DFT results

1. YSc2InN4 (space group P2/m, monoclinic): GGA-PBE volume 13 Å3/atom